YRbO₂ (P6₃/mmc, No. 194) (constrained to the CsYO₂ lattice) was studied in RS-DDH, where its calculated E_g equals 5.50 eV.